DFT results

When the recoil ejection of AlF from the surface of rearranged form of amorphous Al2O3 with F (kick along the outward normal to the group AlF as a whole, which has 3 Al-O bonds to the surface and whose Al lies 1.40 Å below the highest atom, 1.11 nm² cell at 0 K, one trajectory after a recoil of 18.28 eV) is calculated with r2SCAN molecular dynamics (remark: a learned potential made the glass), the perpendicular kinetic energy E_⊥ of AlF at 6.18 fs is 16.69 eV, the perpendicular kinetic energy E_⊥ of AlF at 12.52 fs is 13.50 eV, the perpendicular kinetic energy E_⊥ of AlF at 19.33 fs is 10.15 eV, the perpendicular kinetic energy E_⊥ of AlF at 28.59 fs is 6.77 eV, the perpendicular kinetic energy E_⊥ of AlF at 38.4 fs is 5.10 eV and the perpendicular kinetic energy E_⊥ of AlF at 49.38 fs is 4.03 eV.
When the recoil ejection of AlF from the surface of (110) surface of aluminum, initially bare, with 8.9 fluorine atoms added per square nanometer (kick along the outward normal to the group AlF as a whole with ligands that it shared with its neighbours, which has 7 Al-Al and 1 F-Al bonds to the surface and whose Al lies 4.31 Å below the highest atom, 0.90 nm² cell at 0 K, one trajectory after a recoil of 6.032 eV) is calculated with r2SCAN molecular dynamics, the perpendicular kinetic energy E_⊥ of AlF at 592.42 fs is 0.61 eV and the perpendicular kinetic energy E_⊥ of AlF at 621.84 fs is 0.61 eV.